Computed values

Li$_2$TaNbO$_6$ in R3, rhombohedral was studied in MACE-MPA-0+D3(BJ) (machine-learned potential), where its energy of formation equals -2.8 eV/atom.